DFT results

DFT-r2SCAN run on Ir8 Sr1 Y3 in R3m, rhombohedral finished: L* (CIELAB colour) = 86, CIE 1976 a* coordinate = 0.00, CIE b* = 3, C* (CIELAB color) = 3
DFT-r2SCAN run on Li1 Ni4 Pa1 in F-43m, cubic finished: L* (CIELAB colour) = 79, CIE 1976 a* coordinate = 1, CIE b* = -2, C* (CIELAB color) = 2